DFT results

We ran DD-RSH-CAM on H on O's site in MgO (space group Fm-3m) and found that its closest hydrogen–magnesium distance, charge state +1 is 2.21 Å, its off-centre displacement of the H atom at charge +1 is 0.00 Å, its closest hydrogen–magnesium distance, charge state -1 is 1.74 Å and its off-centre displacement of the H atom at charge -1 is 1.47 Å.